Formula  System  Method  Remark  Result
bare TiN(100) vs. a-SiO2, σ(OH) = 4.1 nm⁻²  initial uptake of RuO4 after the inhibitor ethanethiol (100 Pa; a full layer wherever it stays), P_prec = 10 Pa  transition-state theory on r2SCAN+rVV10 (no better than guessing on published processes)  this method missed its lab check on sticking probabilities; first steps on ideal surfaces, not a film's selectivity; one patch of a glass that a learned potential made; the limits are for a further step that takes 1 s or no time; the slab has a lower form; this approach missed its lab check on selectivity; uptake on TiN(100) is rough  lower end of the estimated range of log10 of the TiN(100) versus SiO2 uptake-rate ratio at 150 °C 11.3; lower end of the estimated range of log10 of the TiN(100) versus SiO2 uptake-rate ratio at 250 °C 10.0; lower end of the estimated range of log10 of the TiN(100) versus SiO2 uptake-rate ratio at 350 °C 9.1; upper bound on log10(r_TiN(100)/r_SiO2) at 150 °C 23.4; upper bound on log10(r_TiN(100)/r_SiO2) at 250 °C 22.0; upper bound on log10(r_TiN(100)/r_SiO2) at 350 °C 21.1
CCHCHCHCC adsorbed on the (131) surface of C54-phase TiSi2 with mixed Si/Ti termination (lattice parameters a < b < c)  -  r2SCAN+rVV10//rev-vdW-DF2  the same calculation in rev-vdW-DF2 missed its lab check  ΔE_f [CH4(g)/H2(g) reference] 7.38 eV
a-InGaZnO (In:Ga:Zn = 2:3:1)  O atom (bonded to 3 In and 1 Zn at 2.01 to 2.27 Å), non-defective cell, melt-quench realization 1  LAK on r2SCAN geometries  such values missed their lab check; a learned potential made the glass  ¹⁷O quadrupolar coupling constant C_Q -1.65 MHz
the reaction CH3O* → CH3* + O* on Al-terminated Al3Ta(110)  -  harmonic transition-state theory on RPBE//rev-vdW-DF2  a structure isn't fully relaxed  lg(k_fwd/s⁻¹) at 200 °C -1.3; lg(k_fwd/s⁻¹) at 300 °C 1.4; lg(k_fwd/s⁻¹) at 400 °C 3.3; log10 k_b (s⁻¹ per site, unit coverages) at 300 °C -6.2